Simulation summary

According to r2SCAN+rVV10 with HSE06 band edges, Nb₂Se(100) [C2/m]/Rb₂P₃(001) [Fmmm] (remark: this method failed a lab check: a barrier's change between two metals on one substrate) has an Ec − EF at the interface of 1.32 eV and an EF − Ev at the interface of 0.0384 eV. At the r2SCAN+rVV10 level, AlInN₂(100) [Pmc2₁] [wurtzite (11-20)] with a BiO₂(100) [C2/c] overlayer shows a work of interfacial separation of 1.34 J m-2, a shortest interfacial contact distance of 1.83 Å and an interface dipole (ID) of -1.47 eV. According to r2SCAN+rVV10 with HSE06 band edges, CaF₂(110) [Fm3̄m] on YNiBi(110) [F4̄3m] has a valence band offset (CaF₂ relative to YNiBi) of -6.86 eV and a conduction band offset (CaF₂ relative to YNiBi) of 2.41 eV. At the dielectric-dependent PBE0 level, amorphous Nb0.5Zr0.5O1.64N0.41 on 4H-SiC (remark: a learned potential made the glass) shows a calculated energy gap of the insulator of 3.75 eV. At the r2SCAN+rVV10 level, a film of Rh(001) on Zr-terminated CaZrO₃(010) (remark: this method failed a lab check: a work of adhesion's change between two substrates) shows a work of separation (WoS) of 1.77 J m-2, a work of adhesion (lesser of the work of separation and twice the metal surface energy) of 1.77 J m-2 and a contact angle of 115 °. At the r2SCAN+rVV10 with HSE06 band edges level, TeO₂(101) [P4₁2₁2] on MnF₂(101) [P4₂/mnm] shows a valence band offset (TeO₂ relative to MnF₂) of -0.917 eV and a conduction band offset (TeO₂ relative to MnF₂) of -1.61 eV. According to r2SCAN+rVV10, MgTiO₃(011̄2) [R3̄] with a CaNb₂O₆(010) [Pbcn] overlayer, coincidence cell 2 has a work of interfacial separation of 1.84 J m-2, a shortest interfacial contact distance of 1.93 Å and an interface dipole (ID) of 0.669 eV. According to r2SCAN+rVV10, RuAs₂(010) [Pnnm] with a Hf₂N₂S(0001) [P3̄m1] overlayer has a work of interfacial separation of 0.535 J m-2, a shortest interfacial contact distance of 1.93 Å and an interface dipole (ID) of -0.565 eV. At the r2SCAN level, the (103) surface of tetragonal Fe₂Co₃ [I4/mmm, no. 139] shows an E_surf of 2.9 J m-2. According to r2SCAN+rVV10, a film of Cu(111) on LaInO₃(010) has an interfacial distance of 1.80 Å. At the r2SCAN+rVV10 level, BaTiO₃(110) [P4mm] with a Co₂FeGa(110) [Fm3̄m] overlayer shows a shortest interfacial contact distance of 1.89 Å and an interface dipole (ID) of 1.01 eV. According to r2SCAN+rVV10 with HSE06 band edges, Ti₂AlN(0001) [P6₃/mmc]/GdNbO₄(110) [C2/c] (remark: this method failed a lab check: a barrier's change between two metals on one substrate; 4f levels left out) has an Ec − EF at the interface of 0.370 eV and an EF − Ev at the interface of 4.82 eV. According to r2SCAN, orthorhombic BaMg₅Sn₂ [Immm, no. 71] has a V/N of 27 Å³/atom. At the HSE06 with spin–orbit coupling level, the junction between Al₀.₁₂₅Ga₀.₈₇₅As and GaAs, (001) orientation, at the in-plane lattice constant of GaAs shows a conduction band offset (GaAs relative to Al₀.₁₂₅Ga₀.₈₇₅As) of -0.0616 eV, a valence band offset (Al₀.₁₂₅Ga₀.₈₇₅As relative to GaAs) of -0.0732 eV, a calculated Eg(Al₀.₁₂₅Ga₀.₈₇₅As) of 1.44 eV and a calculated Eg(GaAs) of 1.30 eV. According to r2SCAN, harmonic, tetragonal Ba₈Zr₃Sb₄O₂₄ [I4/mmm, no. 139] has a frequency of the lowest-lying optic mode at the Brillouin-zone centre (r²SCAN, imaginary taken as negative) of 71 cm⁻¹, a largest vibrational wavenumber at the Brillouin-zone centre (r2SCAN, LO shift omitted) of 795 cm⁻¹, a lowest wavenumber of the cell-doubling phonons calculated with r2SCAN (negative if imaginary) of 58 cm⁻¹, a frequency of the most unstable phonon mode from r2SCAN (negative, or 0 if all modes are stable) of 0 cm⁻¹, an upper limit of the r2SCAN phonon spectrum of 800 cm⁻¹ and an average phonon frequency ⟨ω⟩ calculated with r2SCAN of 306 cm⁻¹. At the r2SCAN+rVV10 with HSE06 band edges level, Ti₂InN(0001) [P6₃/mmc]/Ba₂MgWO₆(110) [Fm3̄m] (remark: this method failed a lab check: a barrier's change between two metals on one substrate) shows an Ec − EF at the interface of 0.148 eV and an EF − Ev at the interface of 4.14 eV. According to r2SCAN+rVV10 with HSE06 band edges, TiIr₃(110) [Pm3̄m]/BaCu₂S₂(100) [Pnma] (remark: this method failed a lab check: a barrier's change between two metals on one substrate) has an Ec − EF at the interface of 1.21 eV and an EF − Ev at the interface of 0.826 eV. According to r2SCAN+rVV10 with HSE06 band edges, ScS(100) [Fm3̄m]/NaF(100) [Fm3̄m] (remark: this method failed a lab check: a barrier's change between two metals on one substrate) has an Ec − EF at the interface of 2.71 eV and an EF − Ev at the interface of 6.12 eV. At the r2SCAN+rVV10 level, YF₃(101) [Pnma] with a Ni₂Si(100) [Pnma] overlayer shows a shortest interfacial contact distance of 1.92 Å and an interface dipole (ID) of 0.855 eV. At the r2SCAN+rVV10 with HSE06 band edges level, Ba₄Sb₂O(001) [I4/mmm] on Cs₂ZrCl₆(100) [Fm3̄m] shows a valence band offset (Ba₄Sb₂O relative to Cs₂ZrCl₆) of 3.73 eV and a conduction band offset (Ba₄Sb₂O relative to Cs₂ZrCl₆) of -0.236 eV. At the r2SCAN+rVV10 with HSE06 band edges level, MoS₂(0001) [P6₃/mmc] on Al₄C₃(0001) [R3̄m], coincidence cell 2 shows a valence band offset (MoS₂ relative to Al₄C₃) of -0.204 eV and a conduction band offset (MoS₂ relative to Al₄C₃) of -0.900 eV. At the r2SCAN+rVV10 level, TiO₂(100) [P4₂/mnm] with a SrS₂(100) [I4/mcm] overlayer shows a work of interfacial separation of 0.767 J m-2, a shortest interfacial contact distance of 2.39 Å and an interface dipole (ID) of -1.39 eV. At the r2SCAN+rVV10 level, CuGaO₂(011̄2) [R3̄m] with an InTe(100) [Fm3̄m] overlayer shows a shortest interfacial contact distance of 2.98 Å and an interface dipole (ID) of -0.135 eV. At the r2SCAN+rVV10 with HSE06 band edges level, SrTiO₃(110) [Pm3̄m] on Bi₂Te₃(0001) [R3̄m] shows a valence band offset (SrTiO₃ relative to Bi₂Te₃) of -1.86 eV and a conduction band offset (SrTiO₃ relative to Bi₂Te₃) of 1.21 eV.